r²SCAN on r²SCAN+rVV10 geometries run on dried amorphous SiO2, with strained, exposed Si and 1.4 free OH per nm², C atom (in C5H7O2; bonded to H and 2 C) of reacted acetylacetone (enol) (split into C5H7O2 (on Si) and H (on O)), coverage 0.69 per nm² (remark: one small patch, and a learned potential made the glass; the surface is metastable, as it has a lower form; other products may be lower) finished: initial-state Bader charge of C (no core hole) = 0.11 e, Bader charge on core-ionised C, counting the hole's positive charge = -1.26 e, extra electrons in the adsorbate's Bader volumes with the core hole relative to the ground state (overestimate of charge transfer) = 0.12
r²SCAN on r²SCAN+rVV10 geometries run on (0001) face of ruthenium with 25% of its hcp hollows filled by oxygen in a 2×2 superstructure, C atom (bonded to 3 H and C; one of 3 alike) of intact adsorbed (2,4-dimethylpentadienyl)(ethylcyclopentadienyl)ruthenium, adsorption density 0.99 nm⁻² (remark: the hole is probably overscreened in this small cell) finished: Bader charge on core-ionised C, counting the hole's positive charge = -1.14 e, extra electrons in the adsorbate's Bader volumes with the core hole relative to the ground state (overestimate of charge transfer) = 0.44